DFT results

an optimally tuned hybrid with spin-orbit coupling run on PbHf2GeO8 (space group #121) finished: computed band gap = 3.02 eV